DFT results

Crystal, Symmetry, Case, Theory, Remark, Result
cubic CuLi₂Sn, F4̄3m, -, PBEsol + Boltzmann transport with electron-phonon scattering, the same calculation in r2SCAN missed its lab check, "electron-phonon resistivity ρ_e-ph at T = 295 K 6.93 μΩ cm; electron mean free path λ at 295 K, from the ρλ product and the phonon-limited resistivity 15.8 nm"
Cu_Al substitutional defect at the Σ9 (221)[11̄0] symmetric tilt GB in NiAl (CsCl type), -, "energetically preferred site, 0.74 nm² of boundary area per solute atom", r²SCAN, -, shortest Cu-Ni distance from the solute 2.43 Å; shortest Cu-Al distance from the solute 2.48 Å; atoms-in-molecules (AIM) charge of the Cu solute atom -0.34 e; V_Voronoi of the Cu solute 12.7 Å3
cubic NTi, Fm3̄m, "sheared along [100] on (001), cell otherwise free to relax", r²SCAN, -, ε_⊥ (normal to the slip plane) at shear strain γ = 21% 2.3 %; ε_⊥ (normal to the slip plane) at shear strain γ = 24.5% 3.6 %; ε_⊥ (normal to the slip plane) at shear strain γ = 28% 5.6 %; ε_⊥ (normal to the slip plane) at shear strain γ = 31.5% 8.5 %; ε_⊥ (normal to the slip plane) at shear strain γ = 35% 12.5 %
"In-Ga-Zn oxide (amorphous, 1:3:6 metal atomic ratio)", -, "Zn atom (neighbours O at 1.94, 2.00, 2.11, 2.28 and 2.41 Å; nearest metal Ga at 2.93 Å; 4.37 Å from the defect) at an O vacancy (charge +1; the missing O was bonded to 2 Ga and 1 Zn; nearest metals Ga at 1.8 Å, Zn at 2.2 Å, Ga at 2.3 Å, Zn at 3.1 Å and Ga at 3.1 Å)", HSE06 on r2SCAN geometries, not checked against measurements; a learned potential made the glass; it may ionize in a larger cell; the isotropic part lacks core polarization; this form is never the stable one in HSE06, isotropic ⁶⁷Zn hyperfine coupling constant 16.4 MHz; smallest-magnitude ⁶⁷Zn A-tensor principal component 16.1 MHz; ⁶⁷Zn hyperfine tensor eigenvalue of second-largest magnitude 16.4 MHz; principal ⁶⁷Zn hyperfine coupling constant of largest magnitude 16.7 MHz
antiparallel bilayer of GaS in AbbA CbbC stacking, -, "atomic planes listed from the bottom, A/B/C for anions and a/b/c for cations", r2SCAN+rVV10, not checked against measurements, "highest valence-band energy minus the top-side vacuum energy, at 0.17 of the way from the Γ point to the K point -6.187 eV; layer 1 contribution to the VBM (layers counted from the bottom) 50 %; layer 2 contribution to the VBM (layers counted from the bottom) 50 %; vacuum-aligned CBM (top-side vacuum, 0.92 of the way from Γ to M) -3.782 eV; CBM weight on layer 1 from the bottom 50 %; CBM weight on layer 2 from the bottom 50 %"
electron-attachment-induced fragmentation of vapor-phase CoI(CO)₂ into Co(CO)₂⁻ and neutral I, -, -, r2SCAN-D4//ωB97X-D3(BJ), not checked against measurements; a ground state's spin is unsure, thermodynamic energy threshold E_thr at 0 K 1.71 eV
isolated neutral S–Ba atom pair, -, "lowest state identified, atoms colliding head-on, vs. initial relative kinetic energy", scalar-relativistic Hartree-Fock, not checked against measurements, minimum approach distance at an energy of 1000 eV 0.587 Å; minimum approach distance at an energy of 3000 eV 0.3949 Å
non-crystalline silicon oxycarbide containing 9 atom % C but no H (simulation cell Si₄₂C₁₀O₆₄), -, "reaction Si-O + NH3 → Si-NH2 + H-O of one molecule with one Si-O bond, bond with min. E_TS among those tested", PBE0-D3(BJ) on r2SCAN+rVV10 geometries, "barely checked against measurements; the glass is a bond-switching model; probably about 0.2 eV too low, to judge by coupled cluster on molecules; includes the molecule's move from another atom, where it may react more easily", activation energy relative to the molecule's lowest-energy state next to the bond 0.66 eV
SiI* ⟶ I* + Si* dissociation on the Si-terminated (101̄2) facet of NbSi₂, -, -, harmonic transition-state theory on r2SCAN+rVV10//rev-vdW-DF2, the same calculation in rev-vdW-DF2 missed its lab check on barriers; a pose with a barely broken bond is lower; the saddle is mainly another motion than the bond's breaking, log10 k_f(200 °C) in s⁻¹ 6.9; log10 k_f(300 °C) in s⁻¹ 7.9; log10 k_f(400 °C) in s⁻¹ 8.5
(2×1)-reconstructed Si(100) carrying one Cl on every dimer atom, -, "etch step (*Ge)(*Si)SiCl2 + Cl(g) → (*Si)SiCl3 + *Ge• (Cl• breaking the Si-Ge back bond, from the Si side; once the site has reacted with 1 Cl2; Ge in place of one of the site's Si neighbours), 1.18 nm^2 surface supercell", RPBE//r2SCAN+rVV10, r2SCAN+rVV10 missed its lab check on barriers; includes the strain of a crowded layer; semilocal DFT tends to lower or remove radicals' barriers, intrinsic activation energy (relative to the adsorbed reactant) 0.31 eV; reverse barrier 1.95 eV
Ru in place of one Co atom 0.7 Å below the Si-terminated CoSi2(111) surface, -, -, r2SCAN+rVV10 on rescaled rev-vdW-DF2 geometries, the same calculation in rev-vdW-DF2 missed its lab check on pure metals; the thin clean slab is slightly more stable with its upper planes slid, "E_sub (Ru from Ru(s), Co to FM Co(s)) 0.26 eV"
gaseous CFI3, -, name: fluorotriiodomethane, ωB97X-D3(BJ), -, net Hirshfeld charge on the C atom -0.03 e; net Hirshfeld charge on the F atom -0.07 e; Hirshfeld charge on each I atom 0.03 e
"Si0.5Ge0.5(100)-(2×1), with one H on each dimer atom, then modified (H replaced by F: 3.3 per nm²)", -, "recoil ejection of SiF from the surface, center-of-mass impulse on SiF along the outward normal, with its Si atom 1.52 Å below the highest atom and 3 Si-Ge bonds to the substrate, cell area 1.22 nm², T = 0 K", r²SCAN, not checked against measurements, unrelaxed removal energy of neutral SiF (all atoms fixed) 5.85 eV
tetragonal Mo₂N, I4₁/amd, "random vacancies on the N sublattice, defect-to-lattice-site ratio 3.1:100, corresponding to 9% of the nitrogen positions", PBEsol, "the perfect host distorts too; even the perfect host changes shape in PBEsol, so it may not keep this structure", "root-mean-square displacement of atoms from their ideal lattice positions 0.08 Å; largest principal strain against the perfect crystal at equal volume (in any cell, uncertain by up to 2 points) 1.9 %"
splitting of a free LuI₃ molecule into neutral LuI₂ and I fragments, -, -, PBE0-D3(BJ)//ωB97X-D3(BJ), not checked against measurements, BDE(0 K) 3.76 eV
single N-for-O substitution in an amorphous oxide with cation composition In:Ga:Zn = 2:2:1, -, "3-fold O site, pre-defect bonds to In of 2.04/2.06/2.07 Å", r²SCAN, "a learned potential made the glass; not checked against measurements, and a related check on crystals missed; one site in one model", (+/-) level relative to the valence band maximum 0.37 eV